Simulation summary

pristine β-Si₃N₄(0001), surface Si atom (bonded to 3 N, and to Cl of the adsorbate; 0.3 Å below the adsorbate-free surface's top heavy atom) beside the adsorbed product of the step SiCl3* → SiCl2* + Cl* (earlier: Si2Cl6 dissociates at its bond to SiCl3; SiCl3 = trichlorosilyl), θ = 0.67 nm⁻² / r²SCAN ΔSCF on r²SCAN+rVV10 geometries (remark: its lab check passed, but had no case like this; the surface is metastable, as it has a lower form; the product may have lower forms) / Si 2p3/2 core ionization energy (relative to the vacuum level of the surface with no adsorbate, calibrated using one experimental peak) 107.19 eV / Si 2p3/2 CLS relative to the substrate component 0.38 eV / initial-state part of BE(Si 2p3/2) − BE(substrate Si 2p3/2) 0.44 eV / Si 2p3/2 final-state shift vs. the substrate line -0.06 eV
H-terminated Si(100)-(2×1) (one H per dimer atom), surface Si atom (bonded to 3 Si, and to V of the adsorbate; 0.1 Å above the adsorbate-free surface's top heavy atom) beside the adsorbed product of the step Si-H* + V(NMe2)4 → Si-V(NMe2)3* + HNMe2, θ = 0.85 nm⁻² / r²SCAN ΔSCF on r²SCAN+rVV10 geometries (remark: its lab check passed, but had no case like this; the product may have lower forms) / Si 2p3/2 core ionization energy (relative to the vacuum level of the surface with no adsorbate, calibrated using one experimental peak) 103.47 eV / Si 2p3/2 CLS relative to the substrate component -0.38 eV / initial-state part of BE(Si 2p3/2) − BE(substrate Si 2p3/2) -0.40 eV / Si 2p3/2 final-state shift vs. the substrate line 0.02 eV